compound & space group & case & functional & remark & result \\
\hline
tetragonal AsCuGeZr & P4/nmm & Zn substitutional on Cu, sublattice concentration 1/8 & r²SCAN & - & DOS near EF (about ±0.4 eV) 0.223 states/eV per atom \\
YCo4Ni8 & C2/m & neutral Ni vacancy (10-fold site), 26-atom cell, from the pure elements & MACE-MPA-0 (machine-learned potential) & - & E_f 1.38 eV \\
Hf2TiGa2 & P4/mbm & Pb substituting for Ga, 1 in 12 & GGA-PBEsol & - & DOS near EF (about ±0.4 eV) 0.988 states/eV per atom \\
orthorhombic CuSSrTe2Y & Cmcm & - & GGA-PBEsol & - & computed electronic band gap 0.36 eV \\
tetragonal Br2Cl2MgRb2 & I4/mmm & - & GGA-PBEsol & - & electron effective mass m* 0.36 m0 \\
trigonal Hf3PtSe8 & P-3m1 & neutral Hf vacancy defect (site 2 of 2), calculated in a cell of 36 atoms & BEEF-vdW & - & computed highest occupied to lowest unoccupied eigenvalue gap 0.000 eV \\
rhombohedral GeSi11 & R3 & neutral Si antisite on the Ge site, in the silicon-rich limit, using a cell of 48 atoms & mBEEF & doubtful: it includes the strain energy of another functional's geometry & E_f 0.18 eV \\
Na2YScSe4 & P2/m & neutral Y vacancy, 32-atom cell & GGA-PBEsol & doubtful: the moment doesn't fit the electron count, so bands are partly filled on this k-mesh & cell spin magnetic moment 1.921 Bohr magnetons; largest atomic spin magnetic moment 0.125 Bohr magnetons \\
CsYbS2 & R-3m & (11-20) surface, 4.0 Å film & HSE12s & 4f levels left out & computed electronic band gap 3.87 eV \\
hcp Au & P63/mmc & - & WC & doubtful & DOS near EF (about ±0.4 eV) 0.316 states/eV per atom \\
Ti2GeN & R-3m & Si substituting for Ge, 1 in 7 & r²SCAN & - & length of lattice vector a 3.026 angstrom; unit-cell parameter c 19.50 angstrom; average distance from the dopant site to its 12 nearest neighbors 2.843 angstrom; change in average atomic volume -0.493 % \\
hexagonal As4CaRh6 & P-6m2 & neutral H in an interstitial position, 33-site supercell, all Δμ = 0 relative to the elemental phases & HSE & doubtful: it includes the strain energy of another functional's geometry & E_f 0.60 eV \\